r²SCAN predicts that Y2Zn3 in Fdd2 has a total magnetic moment per atom of 0.1 μB per atom.